First-principles data

wurtzite GaN, aluminum–vacancy defect pair (AlGa–VGa), charge -2, spin 1/2, about C1 symmetry, nucleus: Ga with 4 N at 1.92 to 1.97 Å, 1.92 Å from the atom with the most spin
functional: r2SCAN on HSE06 geometries
remark: the isotropic part lacks core polarization; in a test radical the isotropic part was over 25% off the all-electron value
Fermi contact term for ⁶⁹Ga: -102 MHz
dipolar hyperfine coupling T(⁶⁹Ga) (A∥ = A_iso + 2T): 1.13 MHz